Calculated properties

Sn$_2$In$_3$RhSc$_3$ (P$\bar{6}$2m) | r²SCAN | formation energy: -0.6 eV per atom
Fe$_2$ZrSr$_3$O$_9$ (P$\bar{3}$m1), Rh$_{\mathrm{Fe}}$ center, 1 in 6 | r2SCAN+rVV10 | D(E) averaged from about 0.4 eV below to about 0.4 eV above E$_F$: 0.113 states/eV per atom | spin polarization around the Fermi energy: -4.05 % | total spin magnetic moment of the cell: 19 μB | highest spin magnetic moment among all atomic sites: 3.628 μB